crystal, symmetry, method, formation energy E_f of the most favorable swap defect between two different elements [eV]
LiMgPtAl, F4̄3m, r²SCAN, -0.04